With DFT (r2SCAN), we obtain for a neutral vacant Co site in WCoIr<sub>2</sub> (Cmcm, #63) (Co-rich growth conditions) a formation energy of 2.06 eV.